Computed values

Task: estimate the r²SCAN ΔSCF on r²SCAN+rVV10 geometries result for a surface Si atom (bonded to 3 Si, and to F of the adsorbate; 2.9 Å below the adsorbate-free surface's top heavy atom; one of 2 alike) beside reacted ClF3 (split into Cl (on Si) and 3 × F (on Si)) on silicon (100) surface (2×1) whose dimers each carry one hydrogen atom and one NH2 group, with all the groups on the same side of the row (surface coverage 0.85 nm⁻²) (remark: other products may be lower).
Answer: core-level Si 2p3/2 binding energy (from the vacuum level of the adsorbate-free surface, calibrated to one measured line) 104.28 eV, core-level Si 2p3/2 binding-energy shift (relative to the substrate's own line) 1.03 eV, initial-state part of the Si 2p3/2 shift (relative to the substrate's own line) 0.63 eV and final-state (screening) part of the Si 2p3/2 shift (relative to the substrate's own line) 0.40 eV

Q: What does r²SCAN ΔSCF on r²SCAN+rVV10 geometries give for a surface Si atom (bonded to 3 O, and to O of the adsorbate; 2.3 Å below the adsorbate-free surface's top heavy atom) beside reacted O3 (turned into CH3O3 (with CH3 from the slab, on Si)) on α-cristobalite SiO2(101) surface with 4.9 Si-CH3 groups per nm² (surface coverage 0.61 nm⁻²) (remark: its lab check passed, but had no case like this; other products may be lower)?
A: The core-level Si 2p3/2 binding energy (from the vacuum level of the adsorbate-free surface, calibrated to one measured line) is 107.68 eV, the core-level Si 2p3/2 binding-energy shift (relative to the substrate's own line) is 0.22 eV, the initial-state part of the Si 2p3/2 shift (relative to the substrate's own line) is 0.21 eV and the final-state (screening) part of the Si 2p3/2 shift (relative to the substrate's own line) is 0.01 eV.